With EAM (force field), we obtain for AuCuAl4 (space group I422) (+2% uniaxial strain along [001], other dimensions held) an energy difference ΔE with respect to the unstrained lattice of 2.053 meV/atom and an axial stress under uniaxial loading (tensile positive) of 1.896 GPa.

Calculations on cubic LaAlO3 (space group Pm-3m) (+1.6% biaxial strain in the (001) plane) with DFT (PBEsol) yield an energy difference ΔE with respect to the unstrained lattice of 6.217 meV/atom and an average in-plane stress (tensile positive) of 5.914 GPa.

Calculations on WMoO₆ (space group Fm-3m) ((001)-plane biaxial strain: +2%) with PET-OMat-S (machine-learned potential) yield an energy difference ΔE with respect to the unstrained lattice of 19.15 meV/atom and an average in-plane stress (tensile positive) of 10.20 GPa.

With MACE-MPA-0 (machine-learned potential), we obtain for NaCoF₄ (space group Cmmm) ((001)-plane biaxial strain: -0.5%) an energy difference ΔE with respect to the unstrained lattice of 0.162 meV/atom and an average in-plane stress (tensile positive) of -0.372 GPa.

With DFT (LDA), we obtain for PbO (space group Pmn21) (+1.6% biaxial strain in the (010) plane) (remark: doubtful) an energy difference ΔE with respect to the unstrained lattice of 4.375 meV/atom and an average in-plane stress (tensile positive) of 2.376 GPa.

With PET-OMAD-S (machine-learned potential), we obtain for 4H-SiC (space group P6₃mc) (uniaxially strained by +2% along [0001]) an energy difference ΔE with respect to the unstrained lattice of 6.510 meV/atom and an axial stress under uniaxial loading (tensile positive) of 9.881 GPa.

Calculations on CaCdCo₄O₈ (space group F-43m) (+2% (001) biaxial strain, out-of-plane dimension fixed) with DFT (PBE) yield an energy difference ΔE with respect to the unstrained lattice of 8.762 meV/atom and an average in-plane stress (tensile positive) of 6.845 GPa.

With GFN1-xTB (tight binding), we obtain for GeSi2N4 (space group P21/m) (-2% biaxial strain in the (001) plane) an energy difference ΔE with respect to the unstrained lattice of 9.179 meV/atom and an average in-plane stress (tensile positive) of -6.315 GPa.

With DFT (PBEsol), we obtain for W₃MoO₁₂ (space group Pmm2) (+3% strain along the [001] axis, no transverse cell relaxation) an energy difference ΔE with respect to the unstrained lattice of 5.589 meV/atom and an axial stress under uniaxial loading (tensile positive) of 4.154 GPa.

Calculations on 2H-WSe₂ (+2% (0001) biaxial strain, out-of-plane dimension fixed) with DFT (LDA) yield an energy difference ΔE with respect to the unstrained lattice of 11.69 meV/atom and an average in-plane stress (tensile positive) of 4.624 GPa.

Calculations on CsRbFe₄As₄ (space group Cmmm) ((100)-plane biaxial strain: -3.6%) with DFT (LDA) (remark: doubtful: it includes the strain energy of another functional's geometry) yield an energy difference ΔE with respect to the unstrained lattice of -12.92 meV/atom.

Calculations on Cd₂Zn₂PbGeO₈ (space group Pmm2) (shear strain of +1.5% between the [100] and [010] directions) with PET-OMAD-S (machine-learned potential) yield an energy difference ΔE with respect to the unstrained lattice of 0.343 meV/atom and a shearing stress of 0.565 GPa.

With MACE-MPA-0 (machine-learned potential), we obtain for ZrGe₂ (space group Cmcm) (uniaxially strained by +3.6% along [100]) an energy difference ΔE with respect to the unstrained lattice of 12.90 meV/atom and an axial stress under uniaxial loading (tensile positive) of 6.038 GPa.

With PET-OMAD-S (machine-learned potential), we obtain for ZrTiN (space group Cmmm) (uniaxially strained by -2% along [010]) an energy difference ΔE with respect to the unstrained lattice of 5.386 meV/atom and an axial stress under uniaxial loading (tensile positive) of -6.436 GPa.

Calculations on In₆SbAs₅ (space group P3m1) (-3% strain along the [0001] axis, no transverse cell relaxation) with DFT (r2SCAN) yield an energy difference ΔE with respect to the unstrained lattice of 8.988 meV/atom and an axial stress under uniaxial loading (tensile positive) of -3.266 GPa.

Calculations on ZrTi₃O₈ (space group Cm) ((100)-plane biaxial strain: +2.4%) with r2SCAN+D3(BJ)-ATM yield an energy difference ΔE with respect to the unstrained lattice of 11.40 meV/atom and an average in-plane stress (tensile positive) of 5.870 GPa.

With DFT (PBEsol), we obtain for Al8P4Sb3As (space group R3m) (-3% biaxial strain in the (0001) plane) an energy difference ΔE with respect to the unstrained lattice of 20.93 meV/atom and an average in-plane stress (tensile positive) of -4.815 GPa.

Calculations on ZrPtS4 (space group P2/m) (+0.8% biaxial strain in the (100) plane) with PBE+D3(BJ) yield an energy difference ΔE with respect to the unstrained lattice of 1.043 meV/atom and an average in-plane stress (tensile positive) of 1.115 GPa.

With DFT (PBE), we obtain for α-MnTe (space group P6₃/mmc) (+2.4% (0001) biaxial strain, out-of-plane dimension fixed) (remark: doubtful) an energy difference ΔE with respect to the unstrained lattice of 8.130 meV/atom.

Calculations on ZnSiN₂ (space group P3m1) ((0001)-plane biaxial strain: +0.75%) with MACE-MPA-0 (machine-learned potential) yield an energy difference ΔE with respect to the unstrained lattice of 1.367 meV/atom and an average in-plane stress (tensile positive) of 2.652 GPa.

Calculations on Ta₂CS (space group R-3m) (-3.6% (10-10) biaxial strain, out-of-plane dimension fixed) with PET-OMAD-S (machine-learned potential) yield an energy difference ΔE with respect to the unstrained lattice of 57.64 meV/atom and an average in-plane stress (tensile positive) of -20.86 GPa.

With DFT (LDA), we obtain for InGa3SeS3 (space group P3m1) (+1.6% biaxial strain in the (0001) plane) an energy difference ΔE with respect to the unstrained lattice of 4.306 meV/atom and an average in-plane stress (tensile positive) of 1.902 GPa.

With DFT (PBE), we obtain for HfTiZr2S8 (space group C222) (+3% biaxial strain in the (100) plane, other dimensions held) an energy difference ΔE with respect to the unstrained lattice of 13.63 meV/atom and an average in-plane stress (tensile positive) of 3.091 GPa.

Calculations on Ti₃Nb₂CN₄ (space group R3m) (uniaxially strained by -2% along [0001]) with PET-OMAD-S (machine-learned potential) yield an energy difference ΔE with respect to the unstrained lattice of 3.610 meV/atom and an axial stress under uniaxial loading (tensile positive) of -5.687 GPa.

Calculations on MgZn3O4 (space group I-42m) (+2.4% biaxial strain in the (001) plane, other dimensions held) with rigid-ion Morse (force field) yield an energy difference ΔE with respect to the unstrained lattice of 11.70 meV/atom and an average in-plane stress (tensile positive) of 6.265 GPa.

Calculations on an ultrathin sheet of ScTeCl (uniaxial strain of +2% parallel to the shortest primitive vector) with PET-OMAD-S (machine-learned potential) yield an energy difference ΔE with respect to the unstrained lattice of 0.648 meV/atom and an in-plane uniaxial stress (+ tensile, − compressive) of 0.217 N/m.

Calculations on Hf₃ZrO₈ (space group P-4m2) ((110)-plane biaxial strain: +1.6%) with PET-OMat-S (machine-learned potential) yield an energy difference ΔE with respect to the unstrained lattice of 6.580 meV/atom and an average in-plane stress (tensile positive) of 5.531 GPa.

Calculations on WMo₃S₄Se₄ (space group P3m1) (+2.4% (0001) biaxial strain, out-of-plane dimension fixed) with PBE+D3(BJ) yield an energy difference ΔE with respect to the unstrained lattice of 15.86 meV/atom and an average in-plane stress (tensile positive) of 5.635 GPa.

Calculations on a sheet of WTaTe4 (+0.75% biaxial strain in its plane) with MACE-MPA-0 (machine-learned potential) yield an energy difference ΔE with respect to the unstrained lattice of 1.187 meV/atom and an average in-plane stress (tensile positive) of 0.649 N/m.

Calculations on Rb₂Ca₂AsSb (space group P4mm) (+1.5% (001) biaxial strain, out-of-plane dimension fixed) with DFT (LDA) yield an energy difference ΔE with respect to the unstrained lattice of 2.471 meV/atom and an average in-plane stress (tensile positive) of 0.720 GPa.

With PBE+D3(BJ), we obtain for body-centered tetragonal In ((001)-plane biaxial strain: +3.6%) (remark: doubtful) an energy difference ΔE with respect to the unstrained lattice of 8.698 meV/atom.

With MACE-MPA-0 (machine-learned potential), we obtain for SnWO₅ (space group Amm2) ((010)-plane biaxial strain: +1%) an energy difference ΔE with respect to the unstrained lattice of 3.374 meV/atom and an average in-plane stress (tensile positive) of 3.632 GPa.